Simulation summary

KAgBe2F6 in C2/c, no. 15 by r2SCAN shifted to the HSE06 gap → n∞ 1.44, ion-clamped dielectric constant 2.08, n at 589 nm 1.45, long-wavelength birefringence 0.016, optical birefringence at 589 nm 0.018, νd 89
Ag2UW2O10 in Pnma, no. 62 by DFT (r2SCAN) → mh* (∥ b) 1.9 m₀, hole eff. mass (c direction) 3.6 m₀, m*h,a 6.6 m₀
Cs3UCl6 in P21/c, no. 14 by hybrid DFT (HSE06) → theoretical band gap Eg 2.94 eV
Mg4InGa15 in P4/mmm by DFT (r2SCAN) → ħω_p 8.41 eV, root-mean-square Fermi velocity 12.1 ×10⁵ m/s, interconnect figure of merit ρλ 8.88 ×10⁻¹⁶ Ω m², minimum unscreened plasma frequency 7.78 eV, largest principal value of ωp 8.71 eV, electrical resistivity times electron mean free path (ρ·λ) for transport along the best axis 8.33 ×10⁻¹⁶ Ω m²